Calculated properties

1. ordered Cs0.4Na0.4Li0.2Br (space group C2/m): WC (remark: doubtful: it includes the strain energy of another functional's geometry) ΔH_mix relative to Cs2Li3Br5 (C2/m) and Cs2Na3Br5 (C2/m) 25.75 meV/atom